| Formula | Case | Functional | Remark | Reaction energy per HCl taken up by the bare film (negative if exothermic) [eV] |
|---|---|---|---|---|
| freestanding (100)-oriented Hf0.5Zr0.5O2 thin film 6 cation layers thick, cut from the ferroelectric orthorhombic Pca2_1 phase | polar axis along c, alternating Hf and Zr planes, 1 HCl adsorbed per 26 Å² surface cell on each side | LDA on r²SCAN+rVV10 geometries | not checked against measurements; the bare film is only metastable | -2.106 |